A neutral silicon vacancy defect (10-fold site) in NiZr$_4$Si$_4$ in C2/m (27 atoms per supercell) was studied in HISS (remark: doubtful: the average over energy may be far from the value at the Fermi level itself, and can even change the other way), where its average DOS within approximately ±0.4 eV of the Fermi level equals 0.378 states/eV per atom. CaKSbI$_6$ in P312 was studied in r2SCAN (remark: doubtful), where its direction-averaged hole mass m$_h$ (harmonic mean) equals 6.155 m_0. La$_2$Sr in I4/mmm was studied in r2SCAN, where its average volume per atom equals 42.5 Å³/atom. Within GAM, Pt$_{14}$RhW in P4/mmm is found to have an average DOS within approximately ±0.4 eV of the Fermi level of 1.278 states/eV per atom. Within r2SCAN, a (100)-oriented IrFe$_8$ surface in I4/mmm (thickness t = 8.5 Å) is found to have a vacuum work function of 3.79 eV. A neutral Hf-on-Cu antisite (12-fold site) in Hf3Cu4Si2 in P-62m (27-atom cell) was studied in PBEsol, where its average DOS within approximately ±0.4 eV of the Fermi level equals 0.451 states/eV per atom. a (010)-oriented Ni$_6$PdCo$_5$ surface in Cmmm (thickness t = 10.4 Å) was studied in PBEsol+DMFT, where its max. long-lived d moment (PM state) equals 1.891 μ_B and its maximum instantaneous local moment of a d shell equals 1.967 μ_B. Within HSEsol, a (001)-oriented Cu$_4$Ni$_4$Pd surface in I4/mmm (thickness t = 3.5 Å) is found to have a calculated band gap of 0.00 eV. Within PBEsol, Mn substituting for Mo (next to 2 Cu, 8 Mo and 4 Ru) in Mo2RuCu in P4mm (1 in 16) is found to have an average DOS within approximately ±0.4 eV of the Fermi level of 1.003 states/eV per atom, a spin polarization near E$_F$ of 2.88 %, a net spin magnetisation per cell of 2.121 μ_B and a largest local magnetic moment (spin contribution) of 2.513 μ_B. Within HSE06, Cs2Rh2Se3S in Cm is found to have a ΔH$_f$ of -0.86 eV atom⁻¹. Within vdW-DF-C09, a (10$\bar{1}$0)-oriented CdPb$_2$Se$_3$ surface in P$\bar{3}$m1 (thickness t = 3.6 Å) is found to have a CBM depth below vacuum of 3.85 eV. Within PBEsol, WMoBa$_6$O$_{12}$ in R$\bar{3}$ is found to have an elastic modulus C$_{44}$ of 17.67 GPa, a maximum zone-centre phonon frequency ω$_{max}$ of the modelled cell of 755.6 cm⁻¹, a Ba$_3$MoO$_6$–Ba$_3$WO$_6$ mixing energy (R$\bar{3}$ endmembers as reference) of 1.073 meV atom⁻¹, a polycrystalline Poisson's ratio ν (Hill average) of 0.382, an isotropic aggregate V$_P$ of 4.466 km/s and a S-wave velocity of the polycrystalline material of 1.954 km/s. Within HSE06, a neutral nickel vacancy defect in Cu$_4$Ag$_2$Ni in I4mm (35-atom supercell, elemental reference states) (remark: doubtful: it includes the strain energy of another functional's geometry) is found to have an E$_{form}$ of 0.37 eV. Within RS-DDH, indium substituting for gallium in GaCd$_2$AgTe$_4$ in I$\bar{4}$2m (1/4 substitution) is found to have a calculated widest DOS gap near the Fermi level E$_F$ of 1.164 eV and a calculated gap between the highest occupied and lowest unoccupied levels of 1.164 eV. Within r2SCAN+D3(BJ), neutral antisite sulfur on the tin sublattice in SnAg$_2$CaS$_4$ in I$\bar{4}$2m (32-atom supercell, elemental reference states) is found to have an E$_{form}$ of 3.64 eV. Ag$_2$Co$_3$Rh in P1 was studied in HSE06, where its average DOS within approximately ±0.4 eV of the Fermi level equals 0.359 states/eV per atom, its spin polarization near E$_F$ equals -30.28 % and its largest local magnetic moment (spin contribution) equals 2.258 μ_B. Lead substituting for aluminum in AlZn$_2$CuTe$_4$ in I$\bar{4}$2m (1/5 substitution) was studied in SOGGA (remark: doubtful: it includes the strain energy of another functional's geometry), where its substitutional energy equals 1.36 eV. Within optB88-vdW, a neutral Pd-on-P antisite in YPd4P2 in P42/mnm (28-atom cell, from the pure elements) (remark: doubtful: it includes the strain energy of another functional's geometry) is found to have an E$_{form}$ of 1.61 eV. Within PBEsol, a (110)-oriented ZnAg$_4$Ca$_5$ surface in P4/mmm (thickness t = 10.3 Å) is found to have a specific surface energy of 0.70 J/m². Within HSE12s, a sheet of InGaSe2 in Pmma (1 layer) is found to have a calculated E$_g$^dir of 2.651 eV. Within HSE06, a neutral Sb vacancy (9-fold site) in Cs3KAg2Sb2 in Pm (32-atom cell, from the pure elements) is found to have an E$_{form}$ of 2.96 eV. Within PBEsol, NiCo$_2$VSi$_5$ in P3m1 is found to have a ΔH$_f$ of -0.52 eV atom⁻¹. Within SevenNet-l3i5 (machine-learned potential), MgNi4Ag4 in I4/mmm is found to have a ΔH$_f$ of 0.12 eV atom⁻¹. A neutral scandium vacancy defect (site 1 of 2) in SnSc$_4$C$_2$Se in P$\bar{6}$m2 (32 atoms per supercell) was studied in r2SCAN, where its mean radial displacement of the defect's first coordination shell (positive outward) equals 0.156 angstrom and its largest host-atom relaxation distance equals 0.160 angstrom. Within HSE12, the neutral hydrogen interstitial in InTi$_2$N in R3m (28 atoms per supercell) is found to have an average DOS within approximately ±0.4 eV of the Fermi level of 0.324 states/eV per atom. Within vdW-DF3-opt2, BaSr3Ni2H8 in Amm2 is found to have a Sr$_2$NiH$_4$–Ba$_2$NiH$_4$ mixing energy (I4/mmm endmembers as reference) of 7.401 meV atom⁻¹. Within PBEsol, ScAuZnAl in F-43m is found to have an elastic modulus C$_{44}$ of 58.75 GPa, a polycrystalline Poisson's ratio ν (Hill average) of 0.359, an isotropic aggregate V$_P$ of 4.371 km/s, a S-wave velocity of the polycrystalline material of 2.052 km/s and a θ$_D$ from the mean sound velocity of 269.8 K. Within HSE06, Al$_5$P$_2$Sb$_3$ in I$\bar{4}$m2 is found to have an electron band mass of 0.24 m_0. Within r2SCAN, a (010)-oriented Pd$_2$AsTe surface in P2$_1$/c (thickness t = 9.7 Å) is found to have a mean NN distance of 2.516 angstrom, a slab thickness d between the centres of the outermost atoms of 8.772 angstrom and a separation of the closest pair of atoms of 2.419 angstrom. Within SOGGA, the (100) surface of Na$_2$CN$_2$ (disodium cyanamide) in C2/m (thickness t = 14.2 Å) is found to have a VBM depth below vacuum of 3.99 eV. Within PBEsol, Y$_4$N$_2$STe$_2$ in C2/m is found to have an average volume per atom of 23.4 Å³/atom. Within PBEsol, gallium substituting for boron in Ir$_3$TbB$_2$ in P6/mmm (1/12 substitution) is found to have a substitutional energy of 0.16 eV.